First-principles data

We ran PBEsol on Ruddlesden-Popper Ba4Ti3O10 (stress-free, space group Fmm2, the ideal Ruddlesden-Popper cell's axes a ≤ b) (remark: the same calculation in r2SCAN+rVV10 missed its lab check; the cell is polar, so this may be a frozen ferroelectric's response) and found that its soft-mode frequency along the a axis is 155 cm-1, its soft phonon frequency for polarization along b is 155 cm-1, its soft TO mode frequency for E ∥ c is 116 cm-1, its soft-mode fraction of the ionic dielectric tensor component ε$_{ion}$,aa is 0.38, its Δε$_{soft}$/ε$_{ion}$ along b is 0.38 and its soft-mode dielectric strength normalised to the sum over all polar phonons (E ∥ c) is 0.16.